DFT results

According to PBEsol, a thin film exposing the (100) face of Nb3Ti7 (around 13 Å in thickness, indices relative to the ordered structure's axes, outermost Ti exchanged for Zr) has a density of electronic states g(E) within roughly 0.2 eV on either side of the Fermi level of 1.568 states/eV per atom.

At the rVV10 level, a 2D sheet of Mo3Ta2S10 (Cm) (2-layer) shows a density of electronic states g(E) within roughly 0.2 eV on either side of the Fermi level of 0.367 states/eV per atom.

At the r2SCAN+rVV10 level, a (110) slab of CuPd3Fe (Cmcm) (7.6 Å thick) shows a density of electronic states g(E) within roughly 0.2 eV on either side of the Fermi level of 0.523 states/eV per atom and a maximum atom-resolved spin moment of 3.592 μ_B.

At the HSE03 level, a thin film exposing the (111) face of Pd3Eu (≈7 Å thick, Eu → Y substitution at the outermost Eu sites) shows a density of electronic states g(E) within roughly 0.2 eV on either side of the Fermi level of 0.363 states/eV per atom, a DOS spin polarization near EF of 29.25 % and a maximum atom-resolved spin moment of 6.146 μ_B.

At the PBEsol level, IrB (P-6m2) shows a density of electronic states g(E) within roughly 0.2 eV on either side of the Fermi level of 0.398 states/eV per atom and an average Fermi velocity of 4.269 10⁵ m/s.

At the BEEF-vdW level, the (100) surface of Pd3Te2 (Cmcm) (3.9 Å film) shows a density of electronic states g(E) within roughly 0.2 eV on either side of the Fermi level of 0.620 states/eV per atom.

At the N12 level, GaZn2Ca3 (P4/mmm) shows a density of electronic states g(E) within roughly 0.2 eV on either side of the Fermi level of 0.544 states/eV per atom.

According to HSE06, a (100) slab of HgLi2HF6 (C2/m) (8.4 Å thick) has a density of electronic states g(E) within roughly 0.2 eV on either side of the Fermi level of 0.321 states/eV per atom.

At the LDA level, a (010) slab of Al3Ir (Pnma) (11.5 Å thick) shows a density of electronic states g(E) within roughly 0.2 eV on either side of the Fermi level of 0.341 states/eV per atom.

At the r²SCAN level, a (10-10) film of Y3Ni2CuAl3 (about 12 Å thick (on the ordered crystal's own axes)) shows a density of electronic states g(E) within roughly 0.2 eV on either side of the Fermi level of 0.752 states/eV per atom.

At the r²SCAN level, a (001) slab of GaAu6Mg5 (Immm) (20.8 Å thick) shows a density of electronic states g(E) within roughly 0.2 eV on either side of the Fermi level of 0.259 states/eV per atom.

At the PBEsol level, a thin film exposing the (110) face of BiRb3 (film thickness ~10 Å) shows a density of electronic states g(E) within roughly 0.2 eV on either side of the Fermi level of 0.809 states/eV per atom.

At the r2SCAN+SOC level, a (001) slab of Nb8Ta3 (C2/m) (18.6 Å thick) shows a density of electronic states g(E) within roughly 0.2 eV on either side of the Fermi level of 1.297 states/eV per atom.

At the r²SCAN level, a (110) slab of AgPdSr2 (Fm-3m) (5.3 Å thick) (remark: doubtful) shows a density of electronic states g(E) within roughly 0.2 eV on either side of the Fermi level of 0.547 states/eV per atom.

At the r²SCAN level, a (100) slab of Pd7Nb (I4/mmm) (7.8 Å thick) shows a density of electronic states g(E) within roughly 0.2 eV on either side of the Fermi level of 0.587 states/eV per atom.

According to HSE06, a (110) slab of GaPd2Y (Pnma) (7.6 Å thick) has a density of electronic states g(E) within roughly 0.2 eV on either side of the Fermi level of 0.376 states/eV per atom.

At the r²SCAN level, a (110) slab of PdIr4Nb5 (P4/mmm) (4.0 Å thick) shows a density of electronic states g(E) within roughly 0.2 eV on either side of the Fermi level of 1.034 states/eV per atom.

At the r2SCAN+D3(BJ) level, the (010) surface of Cu4ZnAl (C2/m) (3.5 Å film) (remark: doubtful) shows a density of electronic states g(E) within roughly 0.2 eV on either side of the Fermi level of 0.498 states/eV per atom.

According to r²SCAN, a (0001) slab of Sn4Ni2Pt (R-3m) (8.9 Å thick) has a density of electronic states g(E) within roughly 0.2 eV on either side of the Fermi level of 0.507 states/eV per atom.

At the HSE06 level, a (110) slab of GaInLa2 (P4/mmm) (5.4 Å thick) (remark: doubtful) shows a density of electronic states g(E) within roughly 0.2 eV on either side of the Fermi level of 0.490 states/eV per atom.

At the HSE06 level, a (100) slab of Rh2YB2C (I4/mmm) (3.7 Å thick) shows a density of electronic states g(E) within roughly 0.2 eV on either side of the Fermi level of 0.270 states/eV per atom.

According to HSE03, the (100) surface of TiV5 (Cmmm) (6.5 Å film) has a density of electronic states g(E) within roughly 0.2 eV on either side of the Fermi level of 1.207 states/eV per atom.

At the r²SCAN level, a (10-10) slab of Rh2Sr (P6_3/mmc) (14.0 Å thick) shows a density of electronic states g(E) within roughly 0.2 eV on either side of the Fermi level of 1.054 states/eV per atom.

At the PBEsol level, the (10-10) surface of LaRhGa (P-62m) (12.3 Å film) shows a density of electronic states g(E) within roughly 0.2 eV on either side of the Fermi level of 0.773 states/eV per atom.

According to PBEsol, a (101) slab of Ru5TiSi4 (P4/mmm) (11.5 Å thick) has a density of electronic states g(E) within roughly 0.2 eV on either side of the Fermi level of 0.415 states/eV per atom.

According to r²SCAN, the (010) surface of Hf2Se3 (P21/m) (3.7 Å film) has a density of electronic states g(E) within roughly 0.2 eV on either side of the Fermi level of 0.467 states/eV per atom.

At the LDA level, a (11-20) slab of InAuZr (P6_3mc) (4.6 Å thick) shows a density of electronic states g(E) within roughly 0.2 eV on either side of the Fermi level of 1.130 states/eV per atom.

At the HISS level, TlPdGd (P-62m) shows a density of electronic states g(E) within roughly 0.2 eV on either side of the Fermi level of 0.439 states/eV per atom, a DOS spin polarization near EF of -8.85 % and a maximum atom-resolved spin moment of 7.191 μ_B.

At the HISS level, a (0001) slab of In3Mg4 (P6_3/m) (7.9 Å thick) (remark: doubtful) shows a density of electronic states g(E) within roughly 0.2 eV on either side of the Fermi level of 0.323 states/eV per atom.

At the r²SCAN level, a (110) slab of Pd4ZrCa3 (P4/mmm) (9.6 Å thick) (remark: doubtful) shows a density of electronic states g(E) within roughly 0.2 eV on either side of the Fermi level of 0.529 states/eV per atom.

According to PBEsol, a (100) slab of CoBaSi (P4/nmm) (5.8 Å thick) has a density of electronic states g(E) within roughly 0.2 eV on either side of the Fermi level of 0.635 states/eV per atom and a maximum atom-resolved spin moment of 0.000 μ_B.

According to PBEsol, a (010) slab of InAuMgCa (Cmc2_1) (15.6 Å thick) has a density of electronic states g(E) within roughly 0.2 eV on either side of the Fermi level of 0.462 states/eV per atom.